First-principles data

Within PBEsol, ordered LaPd2Zn0.5Hg1.5 [C222] is found to have a formation energy of -0.5 eV/atom.
Within TASK, SiSTe [P21/c] is found to have a calculated band gap of 3.0 eV.